{"formula": "Rb2CuICl3", "sg": "Aea2", "xc": "r2SCAN+rVV10 shifted to the HSE06 gap", "refractive index at 589 nm (along a)": 2.00, "refractive index at 589 nm (along b)": 2.00, "refractive index at 589 nm (along c)": 2.05}
{"formula": "škáchaite (C2CaCoO6)", "xc": "r2SCAN+U shifted to the HSE06 gap", "refractive index at 589 nm (across c)": 1.79, "refractive index at 589 nm (along c)": 1.59}
{"formula": "GaHRaSi", "sg": "No. 156", "xc": "r2SCAN shifted to the HSE06 gap", "refractive index at 589 nm (across c)": 4.38, "refractive index at 589 nm (along c)": 3.69}
{"formula": "Br2CsHg", "sg": "No. 121", "xc": "r2SCAN+rVV10 shifted to the HSE06 gap", "refractive index at 589 nm (across c)": 2.29, "refractive index at 589 nm (along c)": 2.48}